Computed values

Formula  Space group  Theory  Result
Sc3NiAl2  P4/mmm  r2SCAN  unscreened intraband plasma energy 3.52 eV; smallest principal Drude plasma energy ħω_p 2.94 eV; lowest-energy plasmon 14.39 eV; solar absorptance at zero transmittance 45 %; T_vis of a 10 nm film 23 %; hyperbolic bandwidth 0.00 eV
CoZr₂  Cmcm, No. 63  r2SCAN  unscreened intraband plasma energy 3.86 eV; smallest principal Drude plasma energy ħω_p 3.25 eV; lowest-energy plasmon 16.76 eV; solar absorptance at zero transmittance 40 %; T_vis of a 10 nm film 17 %; hyperbolic bandwidth 0.00 eV
Ag₂Y₂Sr  P4/mbm, No. 127  r2SCAN  unscreened intraband plasma energy 2.38 eV; smallest principal Drude plasma energy ħω_p 2.21 eV; lowest-energy plasmon 10.68 eV; −ε1/ε2 at 633 nm 0.75; solar absorptance at zero transmittance 37 %; T_vis of a 10 nm film 45 %
η-Ta2N3  Pnma  r2SCAN  unscreened intraband plasma energy 2.66 eV; smallest principal Drude plasma energy ħω_p 1.79 eV; lowest-energy plasmon 0.85 eV; transparency window width above the plasmon energy 0.00 eV; solar absorptance at zero transmittance 64 %; T_vis of a 10 nm film 44 %
PtCo₂Ti₂  P4/mbm, No. 127  r2SCAN  unscreened intraband plasma energy 2.90 eV; smallest principal Drude plasma energy ħω_p 2.51 eV; lowest-energy plasmon 11.56 eV; solar absorptance at zero transmittance 41 %; T_vis of a 10 nm film 17 %; hyperbolic bandwidth 0.00 eV
SnSc₄SbTe₂  P2/m, No. 10  r2SCAN+rVV10  unscreened intraband plasma energy 3.39 eV; smallest principal Drude plasma energy ħω_p 3.32 eV; lowest-energy plasmon 15.92 eV; solar absorptance at zero transmittance 58 %; T_vis of a 10 nm film 37 %; hyperbolic bandwidth 0.00 eV
MoTa₆  C2/m, No. 12  r2SCAN  unscreened intraband plasma energy 6.44 eV; smallest principal Drude plasma energy ħω_p 5.39 eV; lowest-energy plasmon 22.93 eV; −ε1/ε2 at 633 nm 0.08; solar absorptance at zero transmittance 35 %; T_vis of a 10 nm film 30 %
MnCoNiGe  F-43m  r2SCAN  unscreened intraband plasma energy 5.67 eV; lowest-energy plasmon 16.58 eV; solar absorptance at zero transmittance 48 %; T_vis of a 10 nm film 24 %; average interband contribution to Im(ε) in the 800–2500 nm range 5.7
Sn₂Ti₆P  P6̄2m, No. 189  r2SCAN  unscreened intraband plasma energy 2.38 eV; smallest principal Drude plasma energy ħω_p 1.60 eV; lowest-energy plasmon 17.42 eV; −ε1/ε2 at 633 nm 0.23; solar absorptance at zero transmittance 44 %; T_vis of a 10 nm film 30 %
ZnAg₃Sr  P6₃/mmc, No. 194  r2SCAN  unscreened intraband plasma energy 4.94 eV; smallest principal Drude plasma energy ħω_p 4.85 eV; lowest-energy plasmon 7.68 eV; −ε1/ε2 at 633 nm 1.4; solar absorptance at zero transmittance 26 %; T_vis of a 10 nm film 38 %
Zn₃CuHf₂  Fmmm, No. 69  r2SCAN  unscreened intraband plasma energy 5.01 eV; smallest principal Drude plasma energy ħω_p 4.37 eV; lowest-energy plasmon 15.81 eV; −ε1/ε2 at 633 nm 0.31; solar absorptance at zero transmittance 45 %; T_vis of a 10 nm film 33 %
IrTaY  Imma, No. 74  r2SCAN  unscreened intraband plasma energy 4.23 eV; smallest principal Drude plasma energy ħω_p 3.84 eV; lowest-energy plasmon 15.74 eV; solar absorptance at zero transmittance 43 %; T_vis of a 10 nm film 21 %; hyperbolic bandwidth 0.00 eV
Ba2MgAu4Si3  P-4m2  r2SCAN  unscreened intraband plasma energy 4.40 eV; smallest principal Drude plasma energy ħω_p 4.02 eV; lowest-energy plasmon 11.88 eV; solar absorptance at zero transmittance 43 %; T_vis of a 10 nm film 26 %; hyperbolic bandwidth 0.00 eV
ZnNi₇Sb₂As₂  I4/mmm, No. 139  r2SCAN  unscreened intraband plasma energy 3.98 eV; smallest principal Drude plasma energy ħω_p 2.57 eV; lowest-energy plasmon 16.95 eV; −ε1/ε2 at 633 nm 0.47; solar absorptance at zero transmittance 33 %; T_vis of a 10 nm film 24 %
PtSe  R-3m  r2SCAN+rVV10  unscreened intraband plasma energy 5.85 eV; smallest principal Drude plasma energy ħω_p 4.66 eV; lowest-energy plasmon 16.09 eV; solar absorptance at zero transmittance 39 %; T_vis of a 10 nm film 20 %; hyperbolic bandwidth 0.00 eV
SrPtZn2Sn  Imm2  r2SCAN  unscreened intraband plasma energy 5.09 eV; smallest principal Drude plasma energy ħω_p 4.33 eV; lowest-energy plasmon 12.10 eV; −ε1/ε2 at 633 nm 0.70; solar absorptance at zero transmittance 34 %; T_vis of a 10 nm film 28 %
Sn₄Ga₃  C2/m, No. 12  r2SCAN  unscreened intraband plasma energy 9.45 eV; smallest principal Drude plasma energy ħω_p 9.39 eV; lowest-energy plasmon 13.70 eV; −ε1/ε2 at 633 nm 2.8; solar absorptance at zero transmittance 10 %; T_vis of a 10 nm film 13 %
AuCaSi  Pnma, No. 62  r2SCAN  unscreened intraband plasma energy 4.19 eV; smallest principal Drude plasma energy ħω_p 3.32 eV; lowest-energy plasmon 13.66 eV; solar absorptance at zero transmittance 49 %; T_vis of a 10 nm film 32 %; hyperbolic bandwidth 0.00 eV
AgPd₃Mg₅  P6₃/mcm, No. 193  r2SCAN  unscreened intraband plasma energy 6.48 eV; smallest principal Drude plasma energy ħω_p 6.17 eV; lowest-energy plasmon 7.59 eV; −ε1/ε2 at 633 nm 2.2; solar absorptance at zero transmittance 19 %; T_vis of a 10 nm film 47 %
ZnAg₄Ba₅  P4/mmm, No. 123  r2SCAN  unscreened intraband plasma energy 3.90 eV; smallest principal Drude plasma energy ħω_p 3.80 eV; lowest-energy plasmon 6.72 eV; solar absorptance at zero transmittance 47 %; T_vis of a 10 nm film 45 %; hyperbolic bandwidth 0.00 eV
GaIrTiSc  P4mm, No. 99  r2SCAN  unscreened intraband plasma energy 3.49 eV; smallest principal Drude plasma energy ħω_p 3.32 eV; lowest-energy plasmon 14.86 eV; solar absorptance at zero transmittance 45 %; T_vis of a 10 nm film 21 %; hyperbolic bandwidth 0.00 eV
Ti6Si2S  P-62m  r2SCAN  unscreened intraband plasma energy 1.87 eV; smallest principal Drude plasma energy ħω_p 1.76 eV; lowest-energy plasmon 8.63 eV; −ε1/ε2 at 633 nm 0.33; solar absorptance at zero transmittance 41 %; T_vis of a 10 nm film 29 %
Ca2La3Ir2  C2/m  r2SCAN  unscreened intraband plasma energy 2.50 eV; smallest principal Drude plasma energy ħω_p 2.09 eV; lowest-energy plasmon 11.06 eV; −ε1/ε2 at 633 nm 0.27; solar absorptance at zero transmittance 44 %; T_vis of a 10 nm film 36 %
Ga₄PtNi₃  R3, No. 146  r2SCAN  unscreened intraband plasma energy 3.17 eV; lowest-energy plasmon 17.68 eV; solar absorptance at zero transmittance 45 %; T_vis of a 10 nm film 20 %; hyperbolic bandwidth 0.00 eV; average interband contribution to Im(ε) in the 800–2500 nm range 37
beta-NiZrH  Cmcm, No. 63  r2SCAN  unscreened intraband plasma energy 4.63 eV; smallest principal Drude plasma energy ħω_p 2.70 eV; lowest-energy plasmon 13.08 eV; −ε1/ε2 at 633 nm 0.08; solar absorptance at zero transmittance 41 %; T_vis of a 10 nm film 22 %
ZrVIr  Amm2  r2SCAN  unscreened intraband plasma energy 1.99 eV; smallest principal Drude plasma energy ħω_p 1.92 eV; lowest-energy plasmon 16.70 eV; solar absorptance at zero transmittance 38 %; T_vis of a 10 nm film 17 %; hyperbolic bandwidth 0.00 eV
PdPtGe4  Pnc2  r2SCAN  unscreened intraband plasma energy 3.79 eV; smallest principal Drude plasma energy ħω_p 3.15 eV; lowest-energy plasmon 18.04 eV; solar absorptance at zero transmittance 42 %; T_vis of a 10 nm film 19 %; hyperbolic bandwidth 0.00 eV
InIrGe  Pnma, No. 62  r2SCAN  unscreened intraband plasma energy 4.45 eV; smallest principal Drude plasma energy ħω_p 4.13 eV; lowest-energy plasmon 16.94 eV; solar absorptance at zero transmittance 43 %; T_vis of a 10 nm film 28 %; hyperbolic bandwidth 0.00 eV
ScPdPtSn  F-43m  r2SCAN  unscreened intraband plasma energy 4.97 eV; lowest-energy plasmon 13.22 eV; −ε1/ε2 at 633 nm 0.58; solar absorptance at zero transmittance 44 %; T_vis of a 10 nm film 42 %; average interband contribution to Im(ε) in the 800–2500 nm range 26
Sr₃Ge₂Si₂  Immm, No. 71  r2SCAN  unscreened intraband plasma energy 3.31 eV; smallest principal Drude plasma energy ħω_p 2.30 eV; lowest-energy plasmon 1.63 eV; transparency window width above the plasmon energy 0.00 eV; solar absorptance at zero transmittance 57 %; T_vis of a 10 nm film 53 %
ScZrFeIr  F-43m  r2SCAN  unscreened intraband plasma energy 3.85 eV; lowest-energy plasmon 13.07 eV; solar absorptance at zero transmittance 45 %; T_vis of a 10 nm film 22 %; average interband contribution to Im(ε) in the 800–2500 nm range 33
Al₄Ga₅Zn  C2/m, No. 12  r2SCAN  unscreened intraband plasma energy 8.46 eV; smallest principal Drude plasma energy ħω_p 7.44 eV; lowest-energy plasmon 14.13 eV; −ε1/ε2 at 633 nm 1.0; solar absorptance at zero transmittance 16 %; T_vis of a 10 nm film 8 %